{"compound": "Cs2HgOBr2", "space_group": "C2/m", "method": "r2SCAN+rVV10", "net magnetization [μB per atom]": 0.00}
{"compound": "Ni3US4", "space_group": "Pm-3n", "method": "DFT-r2SCAN", "calculated density [g/cm^3]": 6.99, "decomposition energy (negative if stable) [meV per atom]": 29, "cohesive energy per atom [eV atom⁻¹]": 4.83, "density of states at the Fermi level [per eV per atom]": 0.40}